DFT results

## free-standing (112)-oriented anatase TiO$_2$ film (I41/amd, 8 cation layers thick), adsorbate-free
r2SCAN on r2SCAN+rVV10 geometries results
remark: not checked against measurements; these methods wrongly put other TiO2 phases below rutile
energy relative to bulk rutile (P42/mnm): 182.7 meV per cation
bulk energy of the corresponding polymorph with respect to rutile (P42/mnm): -42.5 meV per cation